Calculated properties

Crystal & Case & Method & Remark & ¹⁷O C_Q [MHz] \\
\hline
InGaZnO4 (amorphous, low density, 4.75 g/cm³) & O atom (bonded to 1 In and 2 Ga; 3.53 Å from the defect) at an O vacancy holding one H (charge +1; as H on metal; the missing O was bonded to 1 In, 1 Ga and 1 Zn; nearest metals In at 2.0 Å, Zn at 2.0 Å, Ga at 3.4 Å, In at 3.6 Å and Zn at 4.1 Å) & HSE06 on r2SCAN geometries & such values missed their lab check; a learned potential made the glass & 4.56 \\